Within r2SCAN+rVV10, WCl5 adsorbed on fluorinated monoclinic HfO2(001), with 7.6 bridging F per nm² (coverage 0.95 per nm², intact) (remark: not checked against measurements; one of several forms of this termination; the surface is metastable, as it has a lower form) is found to have an E_ads (negative for stable adsorption) of -1.86 eV. Within ωB97M-V//r2SCAN+rVV10, Si2Cl6 adsorbed on hydroxylated monoclinic ZrO2(-111), with 4.5 bridging OH per nm² (coverage 0.75 per nm², intact) (remark: not checked against measurements; partly dissociated, with a bond stretched by over 18%; a bond of the surface opens) is found to have an E_ads (negative for stable adsorption) of -2.71 eV. SiMe3(NHSiMe3) adsorbed on bare α-Al2O3(0001) (undissociated, 0.73 molecules/nm²) was studied in ωB97M-V//r2SCAN+rVV10 (remark: not checked against measurements), where its E_ads (negative for stable adsorption) equals -2.01 eV. Within rev-vdW-DF2, HCOOH adsorbed on the clean C54 TiSi2(001) surface (undissociated, 0.64 molecules/nm²) (remark: not checked against measurements; the thin slab distorts; the surface is metastable, as it has a lower form) is found to have an E_ads (negative for stable adsorption) of -2.05 eV. atomic Cl adsorbed on α-quartz SiO2(0001) with 9.7 F per nm² (adsorbate surface density 0.70 × 10¹⁸ m⁻²) was studied in ωB97M-V//r2SCAN+rVV10 (remark: not checked against measurements), where its E_ads (negative for stable adsorption) equals -0.10 eV and its adsorption energy E_ads, with ½ E(Cl2) as the adsorbate reference equals 1.15 eV. O2 adsorbed on hydroxylated anatase TiO2(001), with 4.7 terminal OH per nm² (coverage 0.78 per nm², intact) was studied in RPBE-D3//r2SCAN+rVV10 (remark: not checked against measurements; the real surface's reconstruction is left out), where its E_ads (negative for stable adsorption) equals -0.11 eV. Within r2SCAN+rVV10, Zr(NEtMe)4 adsorbed on bare TiN(100) (undissociated, 0.56 molecules/nm²) (remark: this method missed its lab check) is found to have an E_ads (negative for stable adsorption) of -2.98 eV. Within rev-vdW-DF2, CH3CH2I adsorbed on Ir(111) (remark: this method missed its lab check) is found to have an adsorption energy (negative values indicate binding) of -1.17 eV and a reaction energy to form it from the gases CH4, HI and H2 of 0.06 eV.